formula	case	theory	remark	result
Al_Zr near the a-ZrO2/a-Al2O3 interface	interface 1, depth 2.7 Å into a-ZrO2, 8 oxygen neighbors	DFT-HSE06	one site in one model; a metastable level; includes a wider rearrangement of the stack; involves a charge at which the stack's own anions bond to each other; this method missed its lab check	Fermi level above the amorphous ZrO2 VBM at which charge states +1 and 0 have equal formation energy 1.94 eV; depth of the (+1/0) defect level below the conduction band edge of amorphous ZrO2 3.12 eV; Fermi level above the amorphous Al2O3 VBM at which charge states +1 and 0 have equal formation energy 1.98 eV; depth of the (+1/0) defect level below the conduction band edge of amorphous Al2O3 3.46 eV
a-ZrO2/a-SiO2 interface with a nearby oxygen vacancy	interface 2, depth 4.1 Å into a-SiO2, 2 silicon neighbors	DFT-r2SCAN	one site in one model; not converged with the cell's size; the same calculation in HSE06 missed its lab check	Fermi level above the amorphous ZrO2 VBM at which charge states +2 and 0 have equal formation energy 1.44 eV